First-principles data

Cu2Au6Ga (P4_2/mnm, #136) by DFT (r2SCAN) => unscreened Drude ħω_p 6.64 eV, smallest principal value of unscreened ħω_p 6.21 eV, −Re(ε)/Im(ε) at a wavelength of 633 nm 2.2, solar absorptance of an opaque sample 23 %, light transmittance τv of a 10 nm layer 45 %, hyperbolic spectral bandwidth Δ(ħω) 0.00 eV
YRhIrB2 (I-4m2, #119) by DFT (r2SCAN) => unscreened Drude ħω_p 5.02 eV, smallest principal value of unscreened ħω_p 4.47 eV, lowest plasmon excitation energy 10.98 eV, solar absorptance of an opaque sample 49 %, light transmittance τv of a 10 nm layer 33 %, hyperbolic spectral bandwidth Δ(ħω) 0.00 eV
ScMgCu2 (Fm-3m, #225) by DFT (r2SCAN) => unscreened Drude ħω_p 5.81 eV, lowest plasmon excitation energy 12.88 eV, −Re(ε)/Im(ε) at a wavelength of 633 nm 1.2, solar absorptance of an opaque sample 31 %, light transmittance τv of a 10 nm layer 53 %, interband ε2 averaged over 800–2500 nm 29
BaPdIn2Si (I4mm, #107) by DFT (r2SCAN) => unscreened Drude ħω_p 5.03 eV, smallest principal value of unscreened ħω_p 4.67 eV, lowest plasmon excitation energy 11.71 eV, solar absorptance of an opaque sample 43 %, light transmittance τv of a 10 nm layer 22 %, hyperbolic spectral bandwidth Δ(ħω) 0.00 eV
ScZrRuGa (P4mm) by DFT (r2SCAN) => unscreened Drude ħω_p 2.55 eV, smallest principal value of unscreened ħω_p 2.13 eV, lowest plasmon excitation energy 14.09 eV, solar absorptance of an opaque sample 43 %, light transmittance τv of a 10 nm layer 16 %, hyperbolic spectral bandwidth Δ(ħω) 0.00 eV
Ti4AlC2Sb (P-6m2, #187) by DFT (r2SCAN) => unscreened Drude ħω_p 3.95 eV, smallest principal value of unscreened ħω_p 1.87 eV, lowest plasmon excitation energy 16.83 eV, −Re(ε)/Im(ε) at a wavelength of 633 nm 0.11, solar absorptance of an opaque sample 44 %, light transmittance τv of a 10 nm layer 32 %
Ta2NbW (Fm-3m, #225) by DFT (r2SCAN) => unscreened Drude ħω_p 8.36 eV, lowest plasmon excitation energy 23.22 eV, −Re(ε)/Im(ε) at a wavelength of 633 nm 0.15, solar absorptance of an opaque sample 34 %, light transmittance τv of a 10 nm layer 29 %, interband ε2 averaged over 800–2500 nm 11
Mg3Rh2CuIn3 (P-62m, #189) by DFT (r2SCAN) => unscreened Drude ħω_p 5.00 eV, smallest principal value of unscreened ħω_p 4.67 eV, lowest plasmon excitation energy 12.79 eV, −Re(ε)/Im(ε) at a wavelength of 633 nm 0.82, solar absorptance of an opaque sample 30 %, light transmittance τv of a 10 nm layer 29 %
Au5Zn (P4/mmm, #123) by DFT (r2SCAN) => unscreened Drude ħω_p 8.17 eV, smallest principal value of unscreened ħω_p 7.95 eV, −Re(ε)/Im(ε) at a wavelength of 633 nm 5.0, solar absorptance of an opaque sample 18 %, light transmittance τv of a 10 nm layer 55 %, hyperbolic spectral bandwidth Δ(ħω) 0.00 eV
TiNbMnRu (P4mm) by DFT (r2SCAN) => unscreened Drude ħω_p 4.07 eV, smallest principal value of unscreened ħω_p 3.60 eV, lowest plasmon excitation energy 10.77 eV, solar absorptance of an opaque sample 41 %, light transmittance τv of a 10 nm layer 10 %, hyperbolic spectral bandwidth Δ(ħω) 0.00 eV
Ag2Au2In (C2/c, #15) by DFT (r2SCAN) => unscreened Drude ħω_p 7.03 eV, smallest principal value of unscreened ħω_p 6.53 eV, −Re(ε)/Im(ε) at a wavelength of 633 nm 2.2, solar absorptance of an opaque sample 19 %, light transmittance τv of a 10 nm layer 38 %, hyperbolic spectral bandwidth Δ(ħω) 0.00 eV
SrAuZn2Al (Imm2, #44) by DFT (r2SCAN) => unscreened Drude ħω_p 5.75 eV, smallest principal value of unscreened ħω_p 5.04 eV, lowest plasmon excitation energy 10.35 eV, −Re(ε)/Im(ε) at a wavelength of 633 nm 0.87, solar absorptance of an opaque sample 31 %, light transmittance τv of a 10 nm layer 28 %